DFT results

formula  system  theory  remark  log10 of the uptake rate on oxidised TiN over that on SiO2 (150 °C)  log10 of the uptake rate on oxidised TiN over that on SiO2 (250 °C)  log10 of the uptake rate on oxidised TiN over that on SiO2 (350 °C)
TiN(111) with a full O layer on the sites of the next N layer and one third of the O terminated by H, versus amorphous SiO2 (4.1 OH/nm²)  initial uptake of bis(cyclopentadienyl)cobalt with no inhibitor, precursor at 10 Pa  transition-state theory on r2SCAN+rVV10 (no better than guessing on published processes)  this method missed its lab check on sticking probabilities; first steps on ideal surfaces, not a film's selectivity; one patch of a glass that a learned potential made; the slab has a lower form; this approach missed its lab check on selectivity; uptake on oxidised TiN is rough  2.4  1.7  1.6